- RbNbF3 in Pm-3m: rSCAN theoretical band gap 0.0 eV
- AuInClBr in Amm2: rev-vdW-DF2 (remark: doubtful) density of states within about 0.2 eV of the Fermi level 0.101 states/eV per atom
- Mn2OSe in P-4m2, +1% isotropic strain within the (001) plane: rVV10+U largest spin moment on one atom 4.325 μB
- HfSnS2Se2 in P3m1, -3% isotropic strain within the (0001) plane: PBE+D3(BJ) mean electron mass 0.41 m_e